First-principles data

compound & system & theory & remark & binding energy against the free atom (positive if bound) [eV] \\
\hline
one Ni adatom on a bare (001)-oriented surface of the tetragonal W$_{2}$N polymorph with the β-Mo$_{2}$N crystal structure & prior to any reaction with the substrate & RPBE & the same calculation in r2SCAN+rVV10 missed its lab check; rests on an intact structure that is metastable against reacting with the surface; the surface is metastable, as it has a lower form & 3.91 \\